First-principles data

1. trigonal CdZnSSe [No. 156]: r2SCAN+D3(BJ) formation enthalpy -0.8 eV per atom
2. triclinic CaIn2PbI3Br3 [No. 1]: PBEsol G_VRH 4.82 GPa, Young's modulus (Voigt–Reuss–Hill average) 13.19 GPa, max. Γ phonon freq. (computed cell) 183.3 cm⁻¹, enthalpy of mixing ΔH_mix from the R3 end members CaIn2PbBr6 and CaIn2PbI6 4.266 meV per atom, Poisson's ratio (Voigt–Reuss–Hill average) 0.368, aggregate compressional wave velocity V_P 2.215 km s⁻¹
3. orthorhombic PdAuCuZn [No. 47]: SevenNet-l3i5 (machine-learned potential) mean atomic volume 15 Å^3/atom
4. trigonal Li2TiF6 [No. 162]: PET-MAD-S 1.6+D3(BJ) (machine-learned potential) elastic stiffness c44 53.70 GPa, Poisson's ratio (Voigt–Reuss–Hill average) 0.223, aggregate compressional wave velocity V_P 6.261 km s⁻¹, aggregate shear-wave velocity V_S 3.737 km s⁻¹, Debye temperature derived from elastic moduli 574.2 K
5. tetragonal LaGd2In [No. 123]: PBEsol (remark: not the ground state) formation enthalpy -0.3 eV per atom
6. orthorhombic Hf3MoZr2C2N4 [No. 38]: PBEsol (remark: doubtful) spin polarisation near the Fermi level 3.10 %
7. NaAlVO4 [I-4]: PBEsol (remark: without LO-TO splitting) ω_max(Γ) 854 cm⁻¹
8. rhombohedral Mg2Cd3Te5 [No. 160], under biaxial strain of -3% in the (10-10) plane, other dimensions fixed: HSE06 ⟨d_NN⟩ 2.757 Å, min. Te–1NN distance 2.736 Å, largest Te–ligand distance in the first coordination shell 2.791 Å
9. orthorhombic HfZr2TiN4 [No. 25]: PBEsol (remark: without LO-TO splitting) ω_max(Γ) 683 cm⁻¹
10. rhombohedral CdSn2As2 [No. 166], under +4.5% shear between [11-20] and [1-100]: LAK average DOS within approximately ±0.2 eV of the Fermi level 0.253 states/eV per atom
11. CaAg2SiS4 [I-42m]: PET-OMAD-S (machine-learned potential) B_0 53 GPa
12. Bi2O2S [P-3m1], -1% biaxial strain in the (0001) plane: DD-r2SCANH calculated lowest direct bandgap 2.890 eV
13. trigonal Ta3TiC2 [No. 164]: PBEsol mean atomic volume 13 Å^3/atom
14. cubic CaSnF6 [No. 225]: PBEsol+D3(BJ)-ATM frequency of the lowest Γ-point optical mode (negative values denote imaginary frequencies) -33.97 cm⁻¹, relative permittivity ε_r (electronic contribution, averaged over directions) 1.934, isotropically averaged refractive index n(λ → ∞) 1.391, optical birefringence (extraordinary minus ordinary) 0.000
15. RhPdZnAl [P4mm], at 6 GPa: r²SCAN average DOS within approximately ±0.2 eV of the Fermi level 0.276 states/eV per atom, average Fermi velocity 6.461 10⁵ m/s
16. tetragonal InGa2Sb3 [No. 119], under 3 GPa: r²SCAN ΔV/V -5.166 %
17. rhombohedral Al7P3Bi2Sb2 [No. 160]: PET-OMAD-S (machine-learned potential) G_VRH 26.79 GPa, Young's modulus (Voigt–Reuss–Hill average) 69.60 GPa, elastic stiffness c11 94.19 GPa, elastic stiffness c12 39.22 GPa, elastic stiffness c13 35.14 GPa, elastic stiffness c33 113.3 GPa
18. cubic Zn4Si [No. 229]: PBEsol B_0 67 GPa
19. rhombohedral Na2CaGeCl6 [No. 146]: PBEsol frequency of the lowest Γ-point optical mode (negative values denote imaginary frequencies) 76.99 cm⁻¹, relative permittivity ε_r (electronic contribution, averaged over directions) 3.324, isotropically averaged refractive index n(λ → ∞) 1.823, optical birefringence (extraordinary minus ordinary) 0.007
20. tetragonal BaCuAl6 [No. 123]: r²SCAN ρ_ab (phonon-limited, 300 K) 13.93 uOhm cm, phonon-limited resistivity along the c axis at 300 K 36.60 uOhm cm, electron-phonon coupling parameter 0.342, average distance an electron travels between collisions at 300 K 11.86 nm
21. tetragonal PdNi8 [No. 139]: PBEsol elastic stiffness c13 182.8 GPa, elastic stiffness c33 306.1 GPa, elastic stiffness c44 138.4 GPa, max. atomic spin moment m_s 0.691 μ_B, Poisson's ratio (Voigt–Reuss–Hill average) 0.305, aggregate compressional wave velocity V_P 6.062 km s⁻¹
22. monoclinic Gd2Co2Si3Ge3 [No. 5]: HISS calculated energy band gap 0.0 eV
23. CaSb2 [P21/m]: PET-OMat-S (machine-learned potential) max. Γ phonon freq. (computed cell) 177.5 cm⁻¹
24. Y5Mg [P-6m2]: r²SCAN out-of-plane (c-axis) ρλ product 21.44 10⁻¹⁶ Ω m²